Computed values

With r2SCAN, we obtain for CaCoCuGe2 in I-4m2, no. 119 a DOS near E_F (about ±0.4 eV) of 0.443 states/eV per atom, a spin polarization near the Fermi level of -15.28 % and a highest spin magnetic moment among all atomic sites of 1.387 Bohr magnetons. With r2SCAN, we obtain for Ta3Nb2VC6 in C2/m, no. 12 a DOS near E_F (about ±0.4 eV) of 0.388 states/eV per atom. Calculations on a neutral hafnium-site vacancy (V_{Hf}) in HfZrAs2S2 in C2, no. 5 (30-atom supercell) with PBEsol yield a DOS near E_F (about ±0.4 eV) of 0.288 states/eV per atom. With r2SCAN+rVV10, we obtain for an atomically thin sheet of FeCoPI in Pmm2, no. 25 (1-layer-thick film) (remark: doubtful) a work function of 3.08 eV. Calculations on CrRh2 in P6_3/mmc, no. 194 with PBEsol yield a cell parameter a of 2.643 Å, a cell parameter along the c axis of 12.71 Å, a density ρ of 11.13 g/cm^3, an average nearest-neighbor distance of 2.510 Å and a shortest interatomic distance of 2.510 Å. Calculations on Au12Ge in Im-3 with PBEsol yield a frequency of the lowest Γ-point optical mode (negative values denote imaginary frequencies) of 32.09 cm⁻¹. With PBEsol+DMFT, we obtain for a neutral chromium-on-iridium antisite defect (Cr_{Ir}) in CrIrAl2 in Fm-3m, no. 225 (32-atom supercell) a maximum dynamically screened moment of a d shell in the paramagnetic state of 3.160 Bohr magnetons and an instantaneous d-shell moment (maximum over sites) of 3.436 Bohr magnetons. Calculations on the (100) surface of MgLa2Y in I-4m2 (9.9 Å film) with HISS yield a calculated energy band gap of 0.00 eV.